Relaxed structures from a DFT study of CH3NC(CH3)NCH2 adsorbed on Al-terminated NiAl(100)

They can include metastable forms and reference structures, such as a clean host or a free molecule. Learned potentials proposed many of the starting structures, and made any amorphous part.

A slab (Al48C4H8N2Ni36), relaxed in rev-vdW-DF2 with the first 48 atoms held:
98
Lattice="10.3862 0 0 -3.9947 9.5872 0 0 0 27.5" pbc="T T F"
Al 1.997 0.4 6
Al 5.992 1.198 6
Al -0.399 1.997 6
Al 3.595 2.796 6
Al 7.59 3.595 6
Al 1.198 4.394 6
Al 5.193 5.193 6
Al -1.198 5.992 6
Al 2.796 6.791 6
Al 6.791 7.59 6
Al 0.399 8.389 6
Al 4.394 9.188 6
Ni 0 0 7.44
Ni 3.995 0.799 7.44
Ni 7.989 1.598 7.44
Ni 1.598 2.397 7.44
Ni 5.593 3.196 7.44
Ni -0.799 3.995 7.44
Ni 3.196 4.794 7.44
Ni 7.19 5.593 7.44
Ni 0.799 6.392 7.44
Ni 4.794 7.19 7.44
Ni -1.598 7.989 7.44
Ni 2.397 8.788 7.44
Al 1.997 0.4 8.881
Al 5.992 1.198 8.881
Al -0.399 1.997 8.881
Al 3.595 2.796 8.881
Al 7.59 3.595 8.881
Al 1.198 4.394 8.881
Al 5.193 5.193 8.881
Al -1.198 5.992 8.881
Al 2.796 6.791 8.881
Al 6.791 7.59 8.881
Al 0.399 8.389 8.881
Al 4.394 9.188 8.881
Ni 0 0 10.321
Ni 3.995 0.799 10.321
Ni 7.989 1.598 10.321
Ni 1.598 2.397 10.321
Ni 5.593 3.196 10.321
Ni -0.799 3.995 10.321
Ni 3.196 4.794 10.321
Ni 7.19 5.593 10.321
Ni 0.799 6.392 10.321
Ni 4.794 7.19 10.321
Ni -1.598 7.989 10.321
Ni 2.397 8.788 10.321
Al 1.996 0.435 11.745
Al 5.992 1.192 11.783
Al -0.405 2.023 11.756
Al 3.61 2.785 11.77
Al 7.598 3.604 11.787
Al 1.209 4.395 11.768
Al 5.2 5.182 11.778
Al -1.21 5.996 11.773
Al 2.798 6.788 11.772
Al 6.766 7.58 11.761
Al 0.414 8.374 11.769
Al 4.38 9.166 11.768
Ni -1.646 8.056 13.143
Ni -0.001 0.044 13.155
Ni 3.992 0.755 13.209
Ni 7.997 1.553 13.199
Ni 3.207 4.772 13.232
Ni 1.577 2.43 13.278
Ni 5.633 3.217 13.329
Ni -0.739 4.037 13.26
Ni 7.132 5.606 13.326
Ni 0.845 6.355 13.262
Ni 4.76 7.145 13.281
Ni 2.395 8.739 13.339
Al 1.982 0.417 14.609
Al 5.994 1.181 14.619
Al -0.427 1.979 14.605
Al 3.607 2.743 14.564
Al 7.677 3.568 14.592
Al -1.233 6.075 14.556
Al 6.787 7.675 14.578
Al 0.337 8.356 14.606
Al 4.433 9.176 14.617
Al 1.179 4.375 14.731
Al 5.183 5.2 14.719
Al 2.806 6.74 14.69
N 2.756 5.87 16.421
C 1.497 5.112 16.618
N 5.026 5.449 16.636
H 7.098 5.313 16.922
H 0.67 5.771 16.933
C 3.805 5.528 17.184
H 1.621 4.314 17.364
C 6.18 5.304 17.525
H 6.152 4.354 18.086
H 6.25 6.138 18.243
C 3.608 5.195 18.639
H 3.805 4.129 18.844
H 2.59 5.438 18.961
H 4.316 5.774 19.249

A slab (Al48C4H8N2Ni36), relaxed in rev-vdW-DF2 with the first 48 atoms held:
98
Lattice="10.3862 0 0 -3.9947 9.5872 0 0 0 27.5" pbc="T T F"
Al 1.997 0.4 6
Al 5.992 1.198 6
Al -0.399 1.997 6
Al 3.595 2.796 6
Al 7.59 3.595 6
Al 1.198 4.394 6
Al 5.193 5.193 6
Al -1.198 5.992 6
Al 2.796 6.791 6
Al 6.791 7.59 6
Al 0.399 8.389 6
Al 4.394 9.188 6
Ni 0 0 7.44
Ni 3.995 0.799 7.44
Ni 7.989 1.598 7.44
Ni 1.598 2.397 7.44
Ni 5.593 3.196 7.44
Ni -0.799 3.995 7.44
Ni 3.196 4.794 7.44
Ni 7.19 5.593 7.44
Ni 0.799 6.392 7.44
Ni 4.794 7.19 7.44
Ni -1.598 7.989 7.44
Ni 2.397 8.788 7.44
Al 1.997 0.4 8.881
Al 5.992 1.198 8.881
Al -0.399 1.997 8.881
Al 3.595 2.796 8.881
Al 7.59 3.595 8.881
Al 1.198 4.394 8.881
Al 5.193 5.193 8.881
Al -1.198 5.992 8.881
Al 2.796 6.791 8.881
Al 6.791 7.59 8.881
Al 0.399 8.389 8.881
Al 4.394 9.188 8.881
Ni 0 0 10.321
Ni 3.995 0.799 10.321
Ni 7.989 1.598 10.321
Ni 1.598 2.397 10.321
Ni 5.593 3.196 10.321
Ni -0.799 3.995 10.321
Ni 3.196 4.794 10.321
Ni 7.19 5.593 10.321
Ni 0.799 6.392 10.321
Ni 4.794 7.19 10.321
Ni -1.598 7.989 10.321
Ni 2.397 8.788 10.321
Al 3.597 2.798 11.71
Al 1.991 0.39 11.763
Al 6.013 1.185 11.761
Al -0.402 1.999 11.766
Al 7.581 3.599 11.773
Al 1.178 4.409 11.761
Al 5.199 5.202 11.77
Al -1.256 6.032 11.787
Al 2.803 6.784 11.773
Al 6.789 7.587 11.838
Al 0.402 8.387 11.766
Al 4.454 9.15 11.787
Ni 3.984 0.81 13.175
Ni 8.04 1.533 13.22
Ni 1.612 2.391 13.175
Ni 5.578 3.189 13.203
Ni -0.859 4.063 13.202
Ni 3.195 4.777 13.203
Ni 0.72 6.413 13.22
Ni 2.483 8.759 13.202
Ni 0.115 0.072 13.367
Ni 7.066 5.537 13.405
Ni 4.79 7.054 13.405
Ni -1.575 8.123 13.367
Al 3.587 2.784 14.456
Al 6.007 1.174 14.576
Al -0.383 2.1 14.598
Al 7.577 3.498 14.609
Al 1.17 4.399 14.576
Al -1.255 6.03 14.608
Al 2.711 6.741 14.61
Al 6.808 7.615 14.647
Al 0.488 8.443 14.598
Al 4.451 9.15 14.608
Al 2.079 0.521 14.834
Al 5.091 5.039 14.793
N 3.483 2.626 16.309
C 2.68 1.42 16.652
N 4.762 4.541 16.673
H 5.903 6.243 17.135
H 3.284 0.709 17.244
H 1.792 1.704 17.245
C 4.059 3.486 17.151
C 5.366 5.442 17.663
H 6.1 4.924 18.304
H 4.61 5.922 18.305
C 3.929 3.285 18.633
H 3.331 2.396 18.852
H 4.92 3.167 19.098
H 3.452 4.158 19.105
